Relaxed structures from a DFT study of the reaction O-H* + Si(OMe)4 → O-Si(OMe)3* + MeOH (first ligand exchange) on hydroxylated α-Al2O3(0001), with 15.3 bridging OH per nm²

They can include metastable forms, forms that only their symmetry keeps from distorting, and reference structures, such as a clean host or a free molecule. Many lattices were held, and may come from another functional. Learned potentials proposed many of the starting structures, and made any amorphous part.

A free molecule (4 C, 12 H, 4 O and 1 Si atoms), relaxed in r2SCAN+rVV10:
21
pbc="F F F"
Si -0.002 0.008 0.001
C -1.253 -1.837 1.472
O -0.425 -0.681 1.41
H -1.344 -2.128 2.52
H -2.247 -1.625 1.069
H -0.813 -2.669 0.911
C -1.358 0.654 -2.212
O -1.364 0.224 -0.856
H -2.394 0.746 -2.54
H -0.867 1.628 -2.315
H -0.841 -0.071 -2.848
C 2.338 -1.169 -0.527
O 0.994 -0.896 -0.907
H 2.784 -1.799 -1.298
H 2.377 -1.701 0.43
H 2.915 -0.244 -0.441
C 0.273 2.349 1.266
O 0.786 1.382 0.358
H -0.692 2.739 0.924
H 0.147 1.918 2.264
H 0.987 3.173 1.319

A slab (49 Al, 4 C, 33 H, 88 O and 1 Si atoms), relaxed in r2SCAN+rVV10 with the first 35 atoms held:
175
Lattice="12.5758 0 0 -6.2879 10.891 0 0 0 27.5" pbc="T T F"
Al 0.001 0 6
Al 8.085 1.556 6
Al 3.594 3.112 6
Al -0.897 4.668 6
Al 7.187 6.224 6
Al 2.696 7.78 6
Al -1.796 9.335 6
O 11.002 0.59 6.137
O 1.299 1.069 6.137
O 3.871 1.453 6.137
O 6.511 2.146 6.137
O 9.383 2.625 6.137
O -0.621 3.009 6.137
O 2.019 3.702 6.137
O 4.892 4.181 6.137
O 7.464 4.565 6.137
O -2.472 5.258 6.137
O 0.401 5.737 6.137
O 2.972 6.121 6.137
O 5.612 6.814 6.137
O -4.091 7.293 6.137
O -1.519 7.677 6.137
O 1.121 8.369 6.137
O 3.994 8.848 6.137
O 6.565 9.233 6.137
O -3.37 9.925 6.137
O -0.498 10.404 6.137
O 2.074 10.788 6.137
Al 5.39 1.038 7.002
Al 0.899 2.594 7.002
Al 8.984 4.149 7.002
Al 4.492 5.705 7.002
Al 0.001 7.261 7.002
Al -4.49 8.817 7.002
Al 3.594 10.373 7.002
Al 2.695 0.518 7.281
Al 10.78 2.073 7.28
Al 6.29 3.63 7.278
Al 1.798 5.187 7.28
Al -2.695 6.743 7.278
Al 5.39 8.3 7.28
Al 0.9 9.855 7.279
O 4.277 0.068 8.279
O 6.787 0.559 8.276
O 9.599 0.932 8.275
O -0.213 1.625 8.279
O 2.296 2.122 8.289
O 5.109 2.489 8.278
O 7.869 3.177 8.279
O 10.381 3.669 8.276
O 0.62 4.043 8.285
O 3.374 4.729 8.284
O 5.885 5.222 8.278
O 8.697 5.598 8.273
O -1.114 6.29 8.275
O 1.4 6.778 8.277
O 4.203 7.149 8.278
O 6.972 7.847 8.273
O -3.092 8.339 8.273
O -0.282 8.71 8.274
O 2.48 9.402 8.275
O 4.991 9.894 8.276
O -4.773 10.27 8.277
Al -0.899 4.667 9.143
Al 7.183 6.225 9.143
Al 2.694 7.781 9.149
Al -1.794 9.333 9.148
Al 0.001 0.001 9.154
Al 8.088 1.552 9.152
Al 3.602 3.11 9.15
Al 5.393 1.036 9.61
Al 0.897 2.594 9.616
Al 8.973 4.148 9.606
Al 4.489 5.704 9.61
Al 0 7.264 9.603
Al -4.494 8.82 9.604
Al 3.594 10.369 9.609
O 5.799 6.713 10.446
O 8.308 7.185 10.447
O 1.316 8.251 10.447
O 8.362 0.122 10.456
O 11.189 0.482 10.455
O 1.111 0.963 10.466
O 3.866 1.676 10.456
O 6.694 2.036 10.464
O 9.194 2.519 10.462
O -0.621 3.233 10.469
O 2.196 3.605 10.519
O 4.681 4.071 10.478
O 7.456 4.791 10.455
O -2.294 5.144 10.457
O 0.2 5.628 10.454
O 2.971 6.308 10.483
O -1.516 7.9 10.456
O 3.808 8.727 10.453
O 6.564 9.461 10.453
O -3.18 9.808 10.459
O -0.678 10.295 10.461
Al 2.694 0.501 11.384
Al 10.774 2.065 11.384
Al 6.286 3.639 11.392
Al 1.754 5.195 11.393
Al -2.692 6.745 11.377
Al 5.401 8.308 11.396
Al 0.917 9.841 11.38
Al 12.548 0.006 11.729
Al 8.058 1.581 11.722
Al 3.579 3.105 11.716
Al -0.947 4.68 11.704
Al 7.188 6.25 11.701
Al 2.7 7.78 11.714
Al -1.806 9.352 11.715
O 6.003 5.159 12.522
O 6.948 0.431 12.607
H 4.823 0.594 12.649
O 9.602 1.101 12.56
O -0.422 1.54 12.625
O 2.443 1.966 12.582
H 0.34 2.145 12.617
O 5.122 2.646 12.562
O 7.642 3.102 12.623
O 10.522 3.548 12.604
O 0.58 4.26 12.625
O 8.717 5.763 12.552
O -1.319 6.212 12.614
H 4.503 6.401 12.567
O 1.552 6.662 12.557
H -0.569 6.835 12.607
O 4.24 7.338 12.609
O 6.787 7.767 12.59
O -2.933 8.221 12.601
H 7.519 8.407 12.626
O -0.265 8.869 12.559
O 2.288 9.301 12.607
O 5.112 9.778 12.558
H 3.049 9.909 12.635
O -4.767 10.416 12.553
O -2.215 10.866 12.62
H 8.382 3.732 12.671
O 3.175 4.55 12.811
H 7.353 0.149 13.432
H 2.8 1.715 13.439
H -1.642 3.257 13.423
H -2.533 7.926 13.424
H 9.782 1.308 13.477
H 5.366 2.861 13.465
H 0.581 4.747 13.455
H 6.004 4.988 13.469
H 8.86 6.018 13.463
H 1.784 6.527 13.488
H -0.095 9.14 13.462
H 5.23 9.521 13.486
H -4.591 10.617 13.472
H 4.563 7.895 14.22
Si 3.241 4.49 14.408
H 0.886 2.321 14.675
O 4.803 4.605 14.91
O 2.316 5.733 14.955
H 6.663 7.554 14.974
O 4.777 8.434 15.022
O 2.739 3.13 15.169
C 1.394 2.811 15.51
C 5.883 7.849 15.686
H 0.831 3.711 15.787
C 5.296 4.114 16.155
H 6.374 4.287 16.173
H 5.097 3.044 16.258
C 2.382 6.266 16.277
H 5.587 6.967 16.272
H 1.417 2.136 16.369
H 3.222 6.962 16.355
H 6.291 8.592 16.376
H 1.454 6.809 16.466
H 4.84 4.642 16.999
H 2.478 5.466 17.02

A slab (49 Al, 4 C, 33 H, 88 O and 1 Si atoms), relaxed in r2SCAN+rVV10 with the first 35 atoms held:
175
Lattice="12.5758 0 0 -6.2879 10.891 0 0 0 27.5" pbc="T T F"
Al 0.001 0 6
Al 8.085 1.556 6
Al 3.594 3.112 6
Al -0.897 4.668 6
Al 7.187 6.224 6
Al 2.696 7.78 6
Al -1.796 9.335 6
O 11.002 0.59 6.137
O 1.299 1.069 6.137
O 3.871 1.453 6.137
O 6.511 2.146 6.137
O 9.383 2.625 6.137
O -0.621 3.009 6.137
O 2.019 3.702 6.137
O 4.892 4.181 6.137
O 7.464 4.565 6.137
O -2.472 5.258 6.137
O 0.401 5.737 6.137
O 2.972 6.121 6.137
O 5.612 6.814 6.137
O -4.091 7.293 6.137
O -1.519 7.677 6.137
O 1.121 8.369 6.137
O 3.994 8.848 6.137
O 6.565 9.233 6.137
O -3.37 9.925 6.137
O -0.498 10.404 6.137
O 2.074 10.788 6.137
Al 5.39 1.038 7.002
Al 0.899 2.594 7.002
Al 8.984 4.149 7.002
Al 4.492 5.705 7.002
Al 0.001 7.261 7.002
Al -4.49 8.817 7.002
Al 3.594 10.373 7.002
Al 2.697 0.521 7.281
Al 10.779 2.075 7.281
Al 6.288 3.629 7.28
Al 1.797 5.183 7.279
Al -2.694 6.742 7.277
Al 5.391 8.3 7.277
Al 0.898 9.856 7.279
O 4.278 0.066 8.277
O 6.79 0.557 8.274
O 9.599 0.929 8.279
O -0.217 1.623 8.278
O 2.293 2.122 8.286
O 5.107 2.489 8.277
O 7.868 3.179 8.279
O 10.378 3.671 8.274
O 0.617 4.041 8.282
O 3.373 4.731 8.279
O 5.884 5.229 8.279
O 8.696 5.601 8.274
O -1.117 6.289 8.274
O 1.399 6.777 8.274
O 4.204 7.153 8.278
O 6.971 7.848 8.278
O -3.091 8.34 8.277
O -0.28 8.709 8.274
O 2.487 9.398 8.281
O 4.993 9.891 8.285
O -4.77 10.27 8.274
Al 0.009 0.009 9.149
Al -0.902 4.665 9.149
Al 7.187 6.224 9.145
Al 2.69 7.771 9.136
Al 8.084 1.552 9.153
Al 3.597 3.108 9.164
Al -1.786 9.336 9.151
Al 5.384 1.039 9.613
Al 0.897 2.603 9.62
Al 8.971 4.149 9.608
Al 4.48 5.696 9.597
Al -0.006 7.255 9.604
Al -4.473 8.822 9.598
Al 3.592 10.368 9.611
O 0.196 5.622 10.444
O 1.314 8.26 10.437
O 6.586 9.475 10.442
O 8.367 0.114 10.463
O 11.186 0.469 10.471
O 1.109 0.969 10.467
O 3.858 1.676 10.451
O 6.697 2.031 10.456
O 9.192 2.518 10.459
O -0.635 3.227 10.456
O 2.205 3.605 10.51
O 4.677 4.082 10.464
O 7.446 4.796 10.456
O -2.3 5.146 10.459
O 2.971 6.313 10.481
O 5.78 6.722 10.46
O 8.297 7.188 10.456
O -1.518 7.902 10.456
O 3.819 8.713 10.482
O -3.179 9.815 10.463
O -0.675 10.296 10.461
Al 5.448 8.341 11.322
Al 2.7 0.515 11.395
Al 10.769 2.072 11.387
Al 6.265 3.626 11.39
Al 1.751 5.169 11.42
Al -2.69 6.746 11.382
Al 0.913 9.848 11.388
Al 12.554 0.031 11.728
Al 8.054 1.588 11.723
Al -0.941 4.683 11.715
Al 7.188 6.236 11.713
Al 2.646 7.763 11.683
Al -1.807 9.36 11.719
Al 3.57 3.131 11.75
H 4.608 6.275 12.418
O 5.121 2.638 12.531
O 5.965 5.175 12.517
O 1.533 6.656 12.53
O 6.96 0.423 12.604
O 9.596 1.101 12.567
O -0.435 1.542 12.629
O 2.438 1.971 12.598
H 0.313 2.168 12.645
O 7.64 3.116 12.609
O 10.513 3.551 12.603
O 0.577 4.22 12.574
O 8.712 5.766 12.557
O -1.328 6.215 12.612
H -0.567 6.824 12.617
O 4.228 7.187 12.62
O 6.761 7.767 12.591
O -2.941 8.227 12.596
H 7.513 8.387 12.643
O -0.263 8.873 12.559
O 2.309 9.267 12.622
O 5.13 9.737 12.574
H 3.058 9.889 12.645
O -4.779 10.421 12.567
O -2.216 10.871 12.622
H 4.798 0.629 12.665
H 8.383 3.741 12.652
O 3.178 4.561 12.85
H 7.343 0.17 13.448
H 5.196 3.03 13.424
H -1.649 3.282 13.429
H -2.555 7.935 13.427
H 5.488 9.418 13.408
H 9.755 1.388 13.468
H 2.792 1.768 13.471
H 0.732 4.55 13.479
H 5.92 4.89 13.451
H 8.874 5.978 13.476
H 1.596 6.379 13.471
H -0.102 9.138 13.465
H -4.599 10.697 13.467
H 4.054 7.061 13.624
Si 3.29 4.659 14.505
O 4.967 4.113 14.695
O 1.661 5.34 14.725
H 0.952 2.696 14.761
O 3.842 6.273 14.941
H 5.919 6.53 15.066
O 2.863 3.275 15.37
H 5.161 2.264 15.632
C 1.57 2.788 15.661
C 5.486 3.305 15.737
H 6.579 3.346 15.677
C 5.014 6.598 15.682
C 1.286 5.959 15.939
H 1.577 7.016 15.945
H 4.904 7.629 16.033
H 1.687 1.791 16.103
H 0.2 5.884 16.055
H 1.038 3.415 16.384
H 5.132 5.948 16.552
H 5.166 3.652 16.726
H 1.762 5.478 16.804

A slab (49 Al, 4 C, 33 H, 88 O and 1 Si atoms), relaxed in r2SCAN+rVV10 with the first 35 atoms held:
175
Lattice="12.5758 0 0 -6.2879 10.891 0 0 0 27.5" pbc="T T F"
Al 0.001 0 6
Al 8.085 1.556 6
Al 3.594 3.112 6
Al -0.897 4.668 6
Al 7.187 6.224 6
Al 2.696 7.78 6
Al -1.796 9.335 6
O 11.002 0.59 6.137
O 1.299 1.069 6.137
O 3.871 1.453 6.137
O 6.511 2.146 6.137
O 9.383 2.625 6.137
O -0.621 3.009 6.137
O 2.019 3.702 6.137
O 4.892 4.181 6.137
O 7.464 4.565 6.137
O -2.472 5.258 6.137
O 0.401 5.737 6.137
O 2.972 6.121 6.137
O 5.612 6.814 6.137
O -4.091 7.293 6.137
O -1.519 7.677 6.137
O 1.121 8.369 6.137
O 3.994 8.848 6.137
O 6.565 9.233 6.137
O -3.37 9.925 6.137
O -0.498 10.404 6.137
O 2.074 10.788 6.137
Al 5.39 1.038 7.002
Al 0.899 2.594 7.002
Al 8.984 4.149 7.002
Al 4.492 5.705 7.002
Al 0.001 7.261 7.002
Al -4.49 8.817 7.002
Al 3.594 10.373 7.002
Al 2.697 0.521 7.281
Al 10.779 2.075 7.281
Al 6.288 3.629 7.28
Al 1.797 5.183 7.279
Al -2.693 6.742 7.277
Al 5.391 8.3 7.277
Al 0.898 9.856 7.279
O 4.278 0.066 8.278
O 6.79 0.557 8.274
O 9.599 0.929 8.279
O -0.217 1.623 8.278
O 2.293 2.122 8.286
O 5.107 2.49 8.278
O 7.867 3.179 8.28
O 10.377 3.671 8.274
O 0.617 4.042 8.282
O 3.374 4.731 8.28
O 5.884 5.229 8.279
O 8.696 5.601 8.274
O -1.117 6.29 8.274
O 1.399 6.776 8.274
O 4.204 7.153 8.278
O 6.97 7.848 8.278
O -3.091 8.34 8.277
O -0.28 8.709 8.274
O 2.487 9.399 8.281
O 4.993 9.89 8.285
O -4.77 10.271 8.274
Al 0.009 0.01 9.149
Al -0.902 4.665 9.149
Al 7.187 6.224 9.145
Al 2.69 7.772 9.135
Al 8.084 1.552 9.153
Al 3.597 3.108 9.165
Al -1.786 9.337 9.152
Al 5.384 1.039 9.614
Al 0.897 2.603 9.62
Al 8.971 4.149 9.609
Al 4.48 5.697 9.597
Al -0.006 7.255 9.604
Al -4.472 8.823 9.598
Al 3.593 10.369 9.61
O 0.196 5.622 10.444
O 1.314 8.26 10.437
O 6.587 9.475 10.442
O 8.367 0.114 10.463
O 11.187 0.469 10.47
O 1.109 0.97 10.468
O 3.858 1.677 10.452
O 6.696 2.031 10.457
O 9.191 2.518 10.46
O -0.635 3.227 10.456
O 2.205 3.606 10.509
O 4.677 4.082 10.465
O 7.446 4.797 10.456
O -2.3 5.146 10.459
O 2.971 6.314 10.481
O 5.78 6.722 10.46
O 8.298 7.188 10.456
O -1.517 7.903 10.456
O 3.82 8.713 10.482
O -3.178 9.815 10.463
O -0.675 10.297 10.461
Al 5.449 8.342 11.319
Al 2.701 0.516 11.396
Al 10.77 2.072 11.386
Al 6.265 3.627 11.39
Al 1.751 5.17 11.419
Al -2.689 6.747 11.382
Al 0.914 9.849 11.388
Al 12.554 0.032 11.728
Al 8.054 1.589 11.725
Al -0.941 4.683 11.714
Al 7.188 6.237 11.712
Al 2.647 7.762 11.681
Al -1.806 9.361 11.719
Al 3.57 3.132 11.752
H 4.614 6.274 12.425
O 5.121 2.639 12.534
O 5.964 5.177 12.517
O 1.533 6.656 12.529
O 6.962 0.422 12.605
O 9.598 1.1 12.565
O -0.435 1.542 12.63
O 2.438 1.972 12.598
H 0.313 2.168 12.646
O 7.639 3.117 12.609
O 10.511 3.552 12.602
O 0.577 4.219 12.572
O 8.711 5.767 12.557
O -1.328 6.215 12.612
H -0.567 6.823 12.617
O 4.229 7.186 12.621
O 6.761 7.769 12.59
O -2.941 8.227 12.596
H 7.513 8.388 12.641
O -0.262 8.873 12.559
O 2.31 9.267 12.621
O 5.131 9.738 12.574
H 3.06 9.888 12.642
O -4.778 10.421 12.566
O -2.216 10.871 12.622
H 4.797 0.63 12.666
H 8.383 3.742 12.652
O 3.178 4.563 12.851
H 7.347 0.167 13.448
H 5.199 3.025 13.429
H -1.655 3.284 13.43
H -2.556 7.936 13.428
H 5.489 9.417 13.407
H 9.769 1.373 13.467
H 2.786 1.776 13.475
H 0.731 4.55 13.477
H 5.918 4.892 13.451
H 8.873 5.976 13.477
H 1.596 6.376 13.47
H -0.102 9.139 13.466
H -4.596 10.692 13.467
H 4.048 7.069 13.622
Si 3.288 4.662 14.506
O 4.966 4.12 14.693
O 1.655 5.337 14.722
H 0.937 2.721 14.78
O 3.83 6.276 14.952
H 5.903 6.568 15.035
O 2.865 3.273 15.367
H 5.269 2.298 15.652
C 1.571 2.794 15.671
C 5.012 6.61 15.672
C 5.487 3.366 15.773
H 6.573 3.507 15.792
C 1.272 5.968 15.926
H 1.519 7.036 15.904
H 4.892 7.635 16.04
H 1.685 1.791 16.097
H 0.19 5.853 16.059
H 1.058 3.417 16.411
H 5.162 5.952 16.53
H 5.066 3.678 16.735
H 1.777 5.528 16.796

A slab (49 Al, 4 C, 33 H, 88 O and 1 Si atoms), relaxed in r2SCAN+rVV10 with the first 35 atoms held:
175
Lattice="12.5758 0 0 -6.2879 10.891 0 0 0 27.5" pbc="T T F"
Al 0.001 0 6
Al 8.085 1.556 6
Al 3.594 3.112 6
Al -0.897 4.668 6
Al 7.187 6.224 6
Al 2.696 7.78 6
Al -1.796 9.335 6
O 11.002 0.59 6.137
O 1.299 1.069 6.137
O 3.871 1.453 6.137
O 6.511 2.146 6.137
O 9.383 2.625 6.137
O -0.621 3.009 6.137
O 2.019 3.702 6.137
O 4.892 4.181 6.137
O 7.464 4.565 6.137
O -2.472 5.258 6.137
O 0.401 5.737 6.137
O 2.972 6.121 6.137
O 5.612 6.814 6.137
O -4.091 7.293 6.137
O -1.519 7.677 6.137
O 1.121 8.369 6.137
O 3.994 8.848 6.137
O 6.565 9.233 6.137
O -3.37 9.925 6.137
O -0.498 10.404 6.137
O 2.074 10.788 6.137
Al 5.39 1.038 7.002
Al 0.899 2.594 7.002
Al 8.984 4.149 7.002
Al 4.492 5.705 7.002
Al 0.001 7.261 7.002
Al -4.49 8.817 7.002
Al 3.594 10.373 7.002
Al 2.695 0.518 7.282
Al 10.78 2.073 7.28
Al 6.292 3.63 7.279
Al 1.798 5.188 7.277
Al -2.696 6.743 7.277
Al 5.391 8.299 7.281
Al 0.9 9.855 7.277
O 4.276 0.069 8.279
O 6.789 0.556 8.273
O 9.602 0.929 8.276
O -0.212 1.622 8.281
O 2.295 2.125 8.288
O 5.111 2.491 8.28
O 7.871 3.175 8.277
O 10.379 3.668 8.272
O 0.621 4.044 8.286
O 3.378 4.73 8.28
O 5.887 5.223 8.282
O 8.698 5.598 8.276
O -1.122 6.293 8.266
O 1.398 6.782 8.274
O 4.207 7.152 8.279
O 6.971 7.846 8.279
O -3.095 8.34 8.276
O -0.286 8.713 8.276
O 2.481 9.4 8.277
O 4.993 9.892 8.28
O -4.773 10.27 8.28
Al 8.091 1.548 9.15
Al 3.605 3.113 9.147
Al -0.912 4.668 9.14
Al 0.004 -0.001 9.156
Al 7.19 6.223 9.155
Al 2.696 7.78 9.151
Al -1.802 9.338 9.153
Al 5.394 1.031 9.608
Al 0.899 2.595 9.615
Al 8.974 4.143 9.61
Al 4.499 5.707 9.606
Al -0.016 7.283 9.589
Al -4.493 8.815 9.612
Al 3.598 10.364 9.611
O 3.859 1.673 10.444
O 6.708 2.025 10.449
O 0.169 5.641 10.411
O 8.368 0.111 10.458
O 11.193 0.473 10.467
O 1.12 0.971 10.472
O 9.204 2.512 10.459
O -0.622 3.233 10.455
O 2.229 3.62 10.512
O 4.687 4.084 10.49
O 7.456 4.782 10.459
O -2.295 5.135 10.464
O 2.974 6.312 10.459
O 5.802 6.705 10.461
O 8.299 7.181 10.463
O -1.526 7.902 10.456
O 1.313 8.246 10.453
O 3.811 8.726 10.464
O 6.57 9.459 10.468
O -3.185 9.812 10.466
O -0.679 10.292 10.46
Al 1.701 5.227 11.274
Al 2.7 0.51 11.4
Al 10.784 2.067 11.386
Al 6.304 3.606 11.393
Al -2.693 6.735 11.384
Al 5.4 8.294 11.401
Al 0.912 9.838 11.385
Al 12.56 0.018 11.728
Al 8.07 1.566 11.719
Al 3.613 3.083 11.713
Al -0.924 4.675 11.72
Al 7.167 6.23 11.725
Al 2.69 7.775 11.73
Al -1.811 9.353 11.72
O 5.151 2.601 12.517
O 0.659 4.233 12.513
O 1.581 6.607 12.526
O 6.952 0.423 12.596
O 9.614 1.095 12.564
O -0.412 1.548 12.621
O 2.467 2.013 12.614
H 0.341 2.167 12.621
O 7.673 3.089 12.613
O -2.029 3.546 12.617
H 8.415 3.715 12.649
O 6.013 5.106 12.563
O 8.711 5.756 12.556
O -1.313 6.204 12.611
H -0.565 6.828 12.624
O 4.233 7.318 12.558
O 6.775 7.755 12.628
O -2.939 8.217 12.601
O -0.269 8.86 12.559
O 2.273 9.295 12.625
O 5.146 9.777 12.608
O -4.763 10.444 12.576
O -2.213 10.874 12.617
H 4.814 0.618 12.654
H 4.256 5.131 12.733
H 7.537 8.361 12.655
H 3.031 9.905 12.661
O 3.444 4.592 12.979
H 7.33 0.157 13.439
H 5.244 2.937 13.434
H -1.617 3.255 13.437
H 0.854 4.531 13.424
H 1.731 6.276 13.435
H -2.556 7.934 13.436
H 5.512 9.479 13.446
H 9.764 1.369 13.47
H 2.831 1.794 13.481
H 6.146 4.808 13.476
H 8.874 5.976 13.474
H 4.318 7.48 13.499
H -0.098 9.124 13.464
H -4.592 10.713 13.48
Si 3.41 4.549 14.742
O 1.763 5.174 14.715
H 0.962 2.663 14.824
O 5.064 3.94 14.774
H 5.811 6.535 14.938
O 2.928 3.082 15.391
O 3.855 6.001 15.451
C 1.619 2.641 15.7
H 5.328 2.161 15.813
H 0.085 5.674 15.776
C 1.169 5.819 15.828
C 5.149 6.452 15.808
H 1.391 6.892 15.816
C 5.592 3.223 15.875
H 6.683 3.322 15.859
H 1.699 1.606 16.05
H 5.033 7.447 16.252
H 1.16 3.232 16.498
H 5.629 5.804 16.548
H 5.214 3.601 16.833
H 1.536 5.417 16.779

A slab (49 Al, 4 C, 33 H, 88 O and 1 Si atoms), relaxed in r2SCAN+rVV10 with the first 35 atoms held:
175
Lattice="12.5758 0 0 -6.2879 10.891 0 0 0 27.5" pbc="T T F"
Al 0.001 0 6
Al 8.085 1.556 6
Al 3.594 3.112 6
Al -0.897 4.668 6
Al 7.187 6.224 6
Al 2.696 7.78 6
Al -1.796 9.335 6
O 11.002 0.59 6.137
O 1.299 1.069 6.137
O 3.871 1.453 6.137
O 6.511 2.146 6.137
O 9.383 2.625 6.137
O -0.621 3.009 6.137
O 2.019 3.702 6.137
O 4.892 4.181 6.137
O 7.464 4.565 6.137
O -2.472 5.258 6.137
O 0.401 5.737 6.137
O 2.972 6.121 6.137
O 5.612 6.814 6.137
O -4.091 7.293 6.137
O -1.519 7.677 6.137
O 1.121 8.369 6.137
O 3.994 8.848 6.137
O 6.565 9.233 6.137
O -3.37 9.925 6.137
O -0.498 10.404 6.137
O 2.074 10.789 6.137
Al 5.391 1.038 7.002
Al 0.899 2.594 7.002
Al 8.984 4.149 7.002
Al 4.492 5.705 7.002
Al 0.001 7.261 7.002
Al -4.491 8.817 7.002
Al 3.594 10.373 7.002
Al 2.696 0.518 7.277
Al 10.78 2.075 7.28
Al 6.289 3.63 7.277
Al 1.798 5.187 7.278
Al -2.693 6.742 7.28
Al 5.389 8.299 7.279
Al 0.9 9.854 7.279
O 4.279 0.063 8.278
O 6.788 0.561 8.277
O 9.598 0.935 8.277
O -0.215 1.622 8.279
O 2.296 2.112 8.272
O 5.107 2.487 8.275
O 7.867 3.181 8.282
O 10.379 3.672 8.278
O 0.614 4.042 8.276
O 3.378 4.733 8.274
O 5.889 5.227 8.278
O 8.698 5.599 8.281
O -1.114 6.289 8.279
O 1.401 6.781 8.278
O 4.209 7.154 8.278
O 6.971 7.847 8.279
O -3.091 8.337 8.276
O -0.28 8.709 8.277
O 2.48 9.404 8.278
O 4.992 9.896 8.277
O -4.772 10.267 8.278
Al 3.593 3.109 9.138
Al 7.184 6.226 9.147
Al -1.79 9.33 9.149
Al 8.087 1.556 9.152
Al -0.897 4.666 9.152
Al 2.698 7.782 9.158
Al -6.286 10.889 9.153
Al 5.391 1.032 9.605
Al 0.892 2.589 9.605
Al 8.977 4.154 9.61
Al 4.49 5.707 9.603
Al 0.007 7.258 9.608
Al -4.49 8.82 9.604
Al 3.591 10.377 9.61
O 8.361 0.129 10.461
O 11.188 0.485 10.465
O 1.114 0.962 10.464
O 3.867 1.664 10.451
O 6.689 2.037 10.467
O 9.189 2.527 10.467
O -0.624 3.232 10.461
O 2.202 3.582 10.451
O 4.697 4.072 10.459
O 7.452 4.796 10.472
O -2.288 5.144 10.47
O 0.213 5.626 10.46
O 2.978 6.331 10.462
O 5.796 6.711 10.467
O 8.306 7.186 10.457
O -1.514 7.896 10.46
O 1.314 8.248 10.465
O 3.804 8.745 10.456
O 6.569 9.464 10.457
O -3.179 9.805 10.464
O -0.677 10.294 10.462
Al 2.698 0.498 11.384
Al 10.775 2.077 11.385
Al 6.273 3.632 11.382
Al 1.799 5.177 11.38
Al -2.686 6.738 11.381
Al 5.39 8.33 11.386
Al 0.917 9.845 11.382
Al -0.015 0.031 11.727
Al 8.052 1.59 11.722
Al 3.553 3.089 11.693
Al -0.909 4.685 11.724
Al 7.179 6.262 11.705
Al 2.701 7.776 11.737
Al -1.804 9.349 11.715
O 6.942 0.441 12.609
H 4.833 0.588 12.648
O 9.594 1.122 12.57
O -0.417 1.555 12.629
O 2.442 1.965 12.589
H 0.328 2.183 12.628
O 5.101 2.674 12.56
O 7.633 3.125 12.619
O -2.04 3.56 12.612
H 8.385 3.744 12.649
O 0.628 4.209 12.569
O 3.145 4.585 12.631
O 5.969 5.178 12.595
O 8.7 5.764 12.567
O -1.313 6.21 12.63
O 1.571 6.646 12.593
H -0.556 6.826 12.632
O 4.248 7.437 12.62
O 6.782 7.779 12.612
O -2.93 8.215 12.605
H 7.528 8.404 12.641
O -0.265 8.873 12.567
O 2.281 9.314 12.614
O 5.126 9.809 12.577
H 3.049 9.913 12.644
O -4.764 10.42 12.563
O -2.21 10.864 12.626
H 3.985 5.054 12.7
H 4.661 6.58 12.777
H 7.359 0.152 13.426
H 2.868 1.751 13.424
H -1.623 3.263 13.426
H 1.891 6.336 13.448
H -2.517 7.921 13.422
H 5.383 9.436 13.423
H 9.76 1.392 13.474
H 5.217 2.883 13.489
H 0.849 4.482 13.466
H 6.253 4.893 13.47
H 8.856 6.046 13.469
H -0.103 9.166 13.464
H -4.594 10.706 13.461
H 5.65 6.835 14.978
H 1.214 2.238 15.061
O 1.713 5.283 15.143
H -0.123 6.172 15.205
O 4.456 5.194 15.286
H 3.968 7.232 15.314
O 3.127 2.992 15.405
C 4.786 6.557 15.585
H 2.424 1.094 15.699
C 2.052 2.121 15.758
Si 3.04 4.572 15.779
C 0.779 6.131 15.821
H 1.189 7.14 15.92
H 5.024 6.668 16.649
H 1.704 2.307 16.782
H 0.545 5.737 16.813
O 2.847 4.778 17.393
H 4.807 4.657 18.1
H 3.855 3.164 18.244
C 3.807 4.257 18.304
H 3.509 4.545 19.314
